Simulation summary

| formula | symmetry | method | result |
|---|---|---|---|
| Co2Mn3CrP6O24 | P1 | r2SCAN+U shifted to the HSE06 gap | refractive index at long wavelengths 1.94; electronic permittivity 3.78; refractive index at 589 nm 2.13; birefringence at long wavelengths 0.057; birefringence at 589 nm 0.140; onset of direct absorption at 1 per μm 2.26 eV |
| Cu4CrSe4 | I-42m | DFT-HSE06 | calculated gap of one spin 2.77 eV |
| ZnNiV | I4mm | DFT-r2SCAN | electrons per atom (filled shells, V 3d) 4.1; band centre from the Fermi level (filled shells, V 3d) -1.74 eV; electrons per atom (filled shells, Ni 3d) 8.9; band centre from the Fermi level (filled shells, Ni 3d) -2.12 eV; electrons per atom (filled shells, Zn 3d) 9.9; band centre from the Fermi level (filled shells, Zn 3d) -7.46 eV |
| Ta2MgPb3O9 | P-3m1 | DFT-r2SCAN | nearest neighbours (Ta–O) 1.93 Å; nearest neighbours (Mg–O) 2.06 Å; nearest neighbours (Pb–O) 2.78 Å |
| AgLiK2Se2 | Ibam | DFT-HSE06 | calculated least direct gap 2.33 eV; calculated band gap with spin-orbit coupling 2.29 eV |
| CdSrAsH | P63mc | DFT-HSE06 | calculated least direct gap 1.84 eV; calculated band gap with spin-orbit coupling 1.75 eV |
| Mo4W5V | P4/mmm | DFT-r2SCAN | bulk modulus 290 GPa |
| FeMg30CaO32 | P4/mmm | DFT-HSE06 | calculated band gap 3.75 eV |
| SrTeSe2 | Pm | r2SCAN+rVV10 | formation energy -1.12 eV/atom |
| Rh2SrO4 | Pmmn | DFT-r2SCAN | volume 13.4 Å³/atom |
| ErNiSn | Pnma | DFT-r2SCAN | bulk modulus 102 GPa |
| CuPt2Ge | P4/mmm | DFT-r2SCAN | states at the Fermi level 0.32 per eV per atom |
| GaIrNiHf | F-43m | DFT-r2SCAN | reflectance (450 nm) 42 %; reflectance (550 nm) 39 %; reflectance (633 nm) 44 %; reflectance (650 nm) 44 % |
| Sn2GaMg2 | Cmc21 | DFT-r2SCAN | nearest neighbours (Mg–Sn) 2.99 Å; nearest neighbours (Mg–Ga) 3.00 Å; nearest neighbours (Sn–Sn) 3.05 Å |
| Sc3RuPd2 | P4/mmm | DFT-r2SCAN | unscreened plasma energy of free electrons 5.14 eV; least unscreened plasma energy over polarisations 4.58 eV; lowest plasmon 11.02 eV; plasmonic quality −ε1/ε2 at 633 nm 0.28; sunlight absorbed by an opaque piece 41 %; daylight through a 10 nm film 40 % |
| Sc6SiSe2S3 | C2/m | DFT-r2SCAN | volume 19.1 Å³/atom |